DFT results

r²SCAN + T-matrix and Boltzmann transport run on wurtzite AlN, Ni(i), charge +2, 2 unpaired electrons, no free-carrier scattering, 1e20 defects/cm³, averaged over directions (remark: this method missed its lab check on dopants that give free carriers; the defect's scattering is probably a little low; leaves out scattering by the defect's spin or reorientation) finished: lattice thermal conductivity at 200 K = 230 W/(m K), lattice thermal conductivity at 400 K = 119 W/(m K), lattice thermal conductivity at 600 K = 84.3 W/(m K)
r²SCAN+rVV10 run on otherwise H-covered Si(001)-2×1 with rebonded SB steps, reaction GeH3C4H9(g) → GeH2C4H9* + H* (dissociative adsorption) at two neighbouring rebonded atoms at a step's foot (bare Si and bare Si), 4.73 nm² cell finished: length of the new Ge-Si bond in the product = 2.39 Å, length of the new H-Si bond in the product = 1.49 Å
r²SCAN+rVV10 run on otherwise H-covered Si(001)-2×1, reaction PH2* + H* → PH* + H2(g) (elimination from an adsorbed fragment; the group's H leaves with the other site's H, and its P atom bonds to that site) at neighbouring atoms of two dimers in one row (Ge-PH2 and Ge-H), 2.36 nm² cell finished: zero-point correction to the activation barrier = -0.13 eV, zero-point correction to the reaction energy (to the separated products) = -0.15 eV
ωB97M-V/C-PCM//B3LYP-D4 run on the aqueous cleavage of the Ga-P bond of Ga(OH)2(H2O)-PH2 (a cluster model of GaP) by HF, no further explicit waters, etchant at 1 mol/L, a path on which the metal first binds the new group (remark: this method missed its lab check; the change with temperature is unreliable; the metal has fewer neighbors than in many solids, so may react far more easily than its film; the metal may hold too few waters; ωB97M-V's barriers on metals are below measured ones) finished: log10 of the Eyring rate per bond in s⁻¹ (80 °C, 1 mol/L of etchant) = 0.6